Calculated properties

MgCdZnO3 in P3m1 by PBE → unit-cell edge length a 3.140 Å, unit cell dimension c 7.808 Å
alpha-LiAlO2, (11-20) face, 8.4 Å thick film by PBE (remark: doubtful: it includes the strain energy of another functional's geometry) → γ_surf 1.99 J m-2
hexagonal InGaS2 in #187, neutral Ga vacancy, 32-site supercell by PBE+D3(BJ) (remark: doubtful: the moment doesn't fit the electron count, so bands are partly filled on this k-mesh) → theoretical width of the largest electronic gap close to EF 0.404 eV, theoretical occupied-unoccupied gap 0.000 eV
In8AlGaP2As8 in Pm by vdW-DF-cx (remark: doubtful: it includes the strain energy of another functional's geometry) → alloy formation enthalpy from the R3m parent compounds In4AlPAs4 and In4GaPAs4 0.577 meV per atom
rhombohedral GeTe, (11-20) face, 8.5 Å thick film by PBE → electron affinity (EA) 4.06 eV; vs experiment: GeTe (R3m): electron affinity 4.2 eV (2e+20 carriers per cm³, from Al-Al2O3-GeTe junction, tunnelling)
rhombohedral HfNbW2C3 in #160 by optB88-vdW → density of states within about 0.4 eV of the Fermi energy 0.295 states/eV per atom
MgCdZn4O6 in R3 by SevenNet-0 (machine-learned potential) → Voigt–Reuss–Hill shear modulus 36.26 GPa, Hill Young's modulus EH 98.95 GPa, second-order elastic constant C11 175.1 GPa, second-order elastic constant C12 104.4 GPa, second-order elastic constant C13 89.78 GPa, second-order elastic constant C33 178.0 GPa
Ga2NAs in P-4m2, neutral N vacancy, 32-atom cell by PBE → mean outward displacement of first-shell atoms from the defect site 0.300 Å, largest atomic shift in the host crystal 0.682 Å
rammelsbergite (NiAs2) in Pnnm, (010) surface, 5.8 Å film by PBE → E_vac − EF 4.47 eV
B2PN in P-4m2, Si substituting for B, 6.25% Si by r2SCAN → unit-cell edge length a 2.949 Å, unit cell dimension c 4.135 Å, mean dopant-site bond length (CN = 4) 1.963 Å, relative change in volume per atom 3.207 %
ZrFePdSi2 in I-4m2, (100) surface, 3.9 Å film by PET-OMat-S (machine-learned potential) → γ_surf 1.81 J m-2
rhombohedral Ge5Si3C2 in #160 by PBEsol → theoretical energy band gap 0.00 eV
Pb6S3SeTe2 in C2/m, (100) surface, 13.2 Å film by HSE06 → electron affinity (EA) 3.55 eV
Bi2Sb2SeTe5, neutral Te on the Bi site (next to 1 Se and 5 Te) in a sheet, 20-atom simulation cell, with respect to the elemental phases by SevenNet-l3i5 (machine-learned potential) → E_form 0.85 eV
zinc-blende GaBi in F-43m, (110) surface, 6.8 Å film by WC → density of states within about 0.2 eV of the Fermi energy 0.150 states/eV per atom
rhombohedral AlIn2GaO6 in #146 by MACE-MPA-0 (machine-learned potential) → Voigt–Reuss–Hill shear modulus 81.32 GPa, Hill Young's modulus EH 210.1 GPa, second-order elastic constant C11 320.3 GPa, second-order elastic constant C12 146.1 GPa, second-order elastic constant C13 91.98 GPa, second-order elastic constant C33 241.4 GPa